Calculated properties

According to r²SCAN, NiP2W(10-10) surface (P6_3/mmc) (non-spin-polarized) has a surface energy γ of 1.9 J/m2.